{"formula": "amorphous InGaZnO4 of low density (4.75 g/cm³)", "case": "O atom (bonded to 1 In and 2 Ga; 3.73 Å from the defect) at interstitial H (charge -1; as a hydroxyl; nearest metals Zn at 2.5 Å, In at 2.6 Å, Zn at 2.6 Å, In at 3.0 Å and Zn at 3.0 Å)", "xc": "DFT-r2SCAN", "remark": "such values missed their lab check; a learned potential made the glass; it may ionize in a larger cell; metals trap two of the electrons, and in HSE06 such forms are almost never as stable as charge +1", "C_Q(¹⁷O) [MHz]": 5.96, "quadrupolar asymmetry parameter ηQ": 0.35}